First-principles data

| Formula | Symmetry | Functional | Remark | Computed E_gap [eV] |
|---|---|---|---|---|
| Al2Fe3Ge | R-3m | AM05+SOC | not the ground state | 0.00 |